Simulation summary

## double perovskite NiMnSc2O6
r2SCAN+DMFT at 600 K with no U on the anions, paramagnetic, at long wavelengths results
long-wave refractive index by DMFT: 2.31

## Ba3SeO6 (R-3)
r2SCANh results
static dielectric constant: 18

## BiInSe3 (R3m), (01-18) surface
r2SCAN+rVV10 results
surface energy: 0.4 J/m²

## Ti3Zn2Ga (Cmmm, orthorhombic), pair: Ga Zn
a learned potential results
cost of the cheapest exchange of two atoms by a learned potential, in cells that it relaxed and DFT didn't: 0.02 eV
height of the lowest other order in the smallest cells, or in any if it lies clearly below the crystal, by a learned potential, in cells that it relaxed and DFT didn't: -1 meV per atom

## K2Hg3F8 (C2/m)
DFT (r2SCAN) results
volume: 19 Å³ per atom

## TiGa2 (I4_1/amd, tetragonal)
DFT (r2SCAN) results
product of λ and the phonons' mean square energy in r2SCAN, with any correction for spin-orbit coupling: 126 meV²
logarithmic mean energy of the phonons that couple: 21.1 meV

## CoGa2Al6 (P-62m, hexagonal)
r2SCAN, from the optical spectrum results
plasma energy of the free electrons: 6.44 eV

## MgGa (I4_1/a, tetragonal)
DFT (r2SCAN) results
magnetic moment: 0.0 μB per atom